Simulation summary

crystal & case & method & remark & elastic modulus C44 [GPa] & elastic modulus C55 [GPa] & elastic modulus C66 [GPa] \\
\hline
polar Pca2₁ phase of HfO$_2$ with 3.12 cat.% Si and 3.12 cat.% Ce & fully relaxed, one Hf$_{30}$SiCeO$_{64}$ special quasirandom structure (SQS), single-domain, x_1 along the long axis and x_3 along P, with P referenced to fluorite & HSE06 & not checked against measurements & 75 & 68 & 96 \\